amorphous In-Zn oxide (In:Zn = 1:2), O atom (neighbours Zn at 2.04 Å (which has 4 O), Zn at 2.08 Å (4 O), In at 2.19 Å (4 O), In at 2.20 Å (6 O); 2.49 Å from the defect) at an O vacancy (charge +2; the missing O was bonded to 4 In; nearest metals In at 2.4 Å, In at 2.4 Å, In at 2.5 Å, In at 2.7 Å and Zn at 3.0 Å)
functional: LAK ΔSCF on r²SCAN geometries
remark: not checked against measurements; a learned potential made the glass; the structure isn't a minimum in HSE06; without the cell's charged background, about 0.2 eV higher per unit of positive charge
O 1s core-level shift (CLS) from the mean O binding energy in the pristine film: 0.26 eV

InGaZnO4 (IGZO) (P2/m), O(i)–Si(Ga) complex, Ga and Zn ordered in rows, charge -1, on the O site with 2 Ga at 1.89 to 1.90 Å and 2 Zn at 1.99 to 2.34 Å, atom: O with 1 Si at 1.66 Å and 2 Zn at 1.93 to 2.09 Å, part of the defect
functional: HSE06 ΔSCF on r²SCAN geometries
remark: such values missed their lab check
O 1s core-level shift with respect to the site-averaged pristine bulk value: -0.89 eV

hydroxylated monoclinic HfO2 (-111) facet with 2.3 terminal OH and 2.3 μ-OH groups per nm², O atom (in HHfI2O; bonded to H and Hf, and to Hf of the surface) of the adsorbed product of the step O-HfI3* + H2O → O-HfI2(OH)* + HI (earlier: HfI4 binds at O-H and loses I as HI), coverage 0.76 per nm²
functional: HSE06 ΔSCF on r²SCAN+rVV10 geometries
remark: not checked against measurements; the product may have lower forms
O 1s binding energy shift relative to O bonded to 2 H in gas-phase H2O: -2.98 eV

Ga2O3 (amorphous), O atom (of those within 4 Å) whose 1s level changes most at an O vacancy holding one H (charge -1; with two electrons trapped on metals)
functional: HSE06 ΔSCF on r²SCAN geometries
remark: not checked against measurements; a learned potential made the glass; without the cell's charged background, about 0.2 eV higher per unit of positive charge; some sites include a lasting rearrangement of the glass; most sites are probably less stable than at charge +1
mean O 1s binding energy of 12 sites minus that of all O atoms in the defect-free film: -0.40 eV
shift in O 1s core-electron binding energy (ΔCEBE) from the O average of the film without defects, minimum of 12 sites: -1.10 eV
XPS binding-energy shift of O 1s from the oxygen average in the defect-free film (highest value among 12 sites): 0.53 eV

H–Si(100)(2×1) with one Si–H bond per dimer atom, O atom (in CO2; bonded to C, and to Si of the surface) of reacted CO2 (inserted into a surface Si-Si bond), coverage 0.85 per nm²
functional: HSE06 ΔSCF on r²SCAN+rVV10 geometries
remark: not checked against measurements; other products may be lower
O 1s core-level shift (CLS) from the line of O bound to C in gas-phase CO2: -4.71 eV

HfO2 on Ge(001), O atom (bonded to 4 Hf at 2.07 to 2.28 Å; 4.4 Å into the amorphous HfO2 from the interface) in a stack
functional: HSE06 ΔSCF
remark: atoms' shifts narrowly missed their lab check; one small model of the interface
core-level shift (CLS) of O 1s from its mean binding energy at interior sites of the amorphous HfO2: 0.27 eV

amorphous Ga-Zn oxide (Ga:Zn = 1:1), O atom (neighbours Ga at 1.83 Å (which has 4 O), Ga at 1.83 Å (4 O), Zn at 2.05 Å (5 O)), defect-free, quenched sample 1
functional: HSE06 ΔSCF on r²SCAN geometries
remark: not checked against measurements; a learned potential made the glass
O 1s core-level shift (CLS) from the mean O binding energy in the pristine film: 0.08 eV

α-aluminum oxide (R-3c), Si(Al)–Si(Al) complex, charge -2, atom: O with 1 Si at 1.64 Å and 2 Al at 1.84 to 1.85 Å, 1.6 Å from the defect
functional: r²SCAN ΔSCF
remark: such values missed their lab check
EB(O 1s) − EB(O 1s, perfect crystal): -0.18 eV
initial-state term of ΔEB(O 1s) (defective minus perfect crystal): -0.22 eV
final-state contribution to the O 1s core-level shift relative to the perfect crystal: 0.04 eV

amorphous In2O3, O atom (neighbours In at 2.15 Å (which has 5 O), In at 2.15 Å (5 O), In at 2.18 Å (5 O), In at 2.41 Å (5 O)), defect-free, quenched sample 2
functional: LAK ΔSCF on r²SCAN geometries
remark: not checked against measurements; a learned potential made the glass
O 1s core-level shift (CLS) from the mean O binding energy in the pristine film: 0.03 eV

amorphous SiO2 with 4.1 OH per nm², O atom (bonded to C and Hf, and to Si of the surface) of intact adsorbed Hf(OMe)4, coverage 0.69 per nm²
functional: r²SCAN ΔSCF on r²SCAN+rVV10 geometries
remark: not checked against measurements; one small patch, and a learned potential made the glass; the surface is metastable, as it has a lower form
O 1s binding energy shift relative to O bonded to C and Hf in gas-phase Hf(OMe)4: 1.13 eV
initial-state part of the O 1s shift (relative to O bonded to C and Hf in gaseous Hf(OMe)4): 1.78 eV
final-state (screening) part of the O 1s shift (relative to O bonded to C and Hf in gaseous Hf(OMe)4): -0.65 eV

amorphous oxide with a metal composition of In:Ga:Zn = 1:1:2, O atom (neighbours Zn at 1.83 Å (which has 3 O), Ga at 1.85 Å (4 O), Zn at 1.95 Å (5 O); 3.48 Å from the defect) at an O vacancy (charge +2; the missing O was bonded to 1 Ga and 2 Zn; nearest metals Zn at 2.4 Å, Zn at 2.5 Å, Ga at 3.0 Å, Zn at 3.6 Å and Zn at 3.6 Å)
functional: LAK ΔSCF on r²SCAN geometries
remark: not checked against measurements; a learned potential made the glass; without the cell's charged background, about 0.2 eV higher per unit of positive charge
O 1s core-level shift (CLS) from the mean O binding energy in the pristine film: -0.08 eV

TiN(111)/o-Hf0.5Zr0.5O2/TiN(111) heterostructure with extra O at an areal density of 5.6 nm⁻², O atom (bonded to 2 Hf at 2.11 to 2.27 Å and 2 Zr at 2.19 to 2.23 Å; 2.6 Å from the defect's centre; 4.1 Å into the orthorhombic Hf0.5Zr0.5O2 from the electrode's outer plane that the polarization points away from) at interstitial H (2.2 Å into the orthorhombic Hf0.5Zr0.5O2 from the electrode's outer plane that the polarization points away from) in a stack
functional: PBEsol ΔSCF on r²SCAN geometries
remark: atoms' shifts narrowly missed their lab check; one small model of the interface; the oxide has a head-to-head domain wall; the shift's zero is unsure by a few tenths of an eV
core-level O 1s binding-energy shift (relative to the mean line 3 to 5.5 Å from the metal in the orthorhombic Hf0.5Zr0.5O2 without the defect): -0.23 eV
initial-state part of the O 1s shift (relative to the mean line 3 to 5.5 Å from the metal in the orthorhombic Hf0.5Zr0.5O2 without the defect): -0.25 eV
final-state (screening) part of the O 1s shift (relative to the mean line 3 to 5.5 Å from the metal in the orthorhombic Hf0.5Zr0.5O2 without the defect): 0.02 eV